First-principles data

hexagonal MnSb
functional: DFT (r2SCAN)
remark: not the ground state
density of states within about 0.2 eV of the Fermi energy: 0.707 states/eV per atom
average v_F: 4.964 10⁵ m/s
max. atomic spin moment m_s: 3.628 μB
observed: ordered moment 3.3 μB (NiAs type, powder, for Mn, 293 K, magnetic form factor extrapolated to zero scattering vector, neutron diffraction)

TiTa2Nb2Ru5 in P4/mmm, at 7.5 GPa
functional: DFT-PBE
density of states within about 0.2 eV of the Fermi energy: 0.906 states/eV per atom

Ti2VCN2 in P3m1
functional: DFT-PBEsol
density of states within about 0.2 eV of the Fermi energy: 0.463 states/eV per atom

AgCu2Sn in P4/mmm
functional: WC
density of states within about 0.2 eV of the Fermi energy: 0.307 states/eV per atom
average v_F: 10.78 10⁵ m/s

FeNiB2 in Imma, +1.5% biaxial strain in the (001) plane
functional: DFT (LDA)
density of states within about 0.2 eV of the Fermi energy: 0.507 states/eV per atom
near-E_F spin polarization: -36.87 %
max. atomic spin moment m_s: 0.696 μB

KCaWNbO6 in F-43m, at 10 GPa
functional: DFT (r2SCAN)
density of states within about 0.2 eV of the Fermi energy: 0.221 states/eV per atom

Nb3Ta3PtAl in R3
functional: DFT-PBEsol
density of states within about 0.2 eV of the Fermi energy: 1.333 states/eV per atom

AuCuSn2 in Pnnm, +1% uniaxial deformation along [010]
functional: RPBE
density of states within about 0.2 eV of the Fermi energy: 0.324 states/eV per atom

CsCl-type CuZr, (111) biaxial strain, ε = -1%
functional: DFT-PBEsol
density of states within about 0.2 eV of the Fermi energy: 1.333 states/eV per atom
average v_F: 3.087 10⁵ m/s
strain energy: 1.963 meV/atom
mean in-plane normal stress in the tension-positive convention: -1.920 GPa

HfMoN2 in P-3m1
functional: PW91
remark: doubtful
density of states within about 0.2 eV of the Fermi energy: 0.284 states/eV per atom

CrBiMoSb3 in Pm
functional: DFT (LDA)
density of states within about 0.2 eV of the Fermi energy: 0.948 states/eV per atom
near-E_F spin polarization: -17.14 %
max. atomic spin moment m_s: 2.291 μB

CoSn in Pm-3m
functional: DFT (LDA)
density of states within about 0.2 eV of the Fermi energy: 1.072 states/eV per atom
average v_F: 2.404 10⁵ m/s
near-E_F spin polarization: -48.96 %
G_Hill: 25.81 GPa
VRH Young's modulus: 73.34 GPa
elastic tensor component C11: 179.9 GPa

Sn3CGe2 in P3m1
functional: PW91
remark: doubtful
density of states within about 0.2 eV of the Fermi energy: 0.128 states/eV per atom

Cr3AlB4 in Pmmm, [010] axis strained by +3%, remaining dimensions unchanged
functional: DFT (r2SCAN)
density of states within about 0.2 eV of the Fermi energy: 0.432 states/eV per atom

CoPtPd2Si4 in Pm
functional: WC
density of states within about 0.2 eV of the Fermi energy: 0.266 states/eV per atom

TiAs in F-43m
functional: DFT (LDA)
density of states within about 0.2 eV of the Fermi energy: 1.005 states/eV per atom
average v_F: 2.836 10⁵ m/s
total-energy difference E − E_P63/mmc: 791.0 meV/atom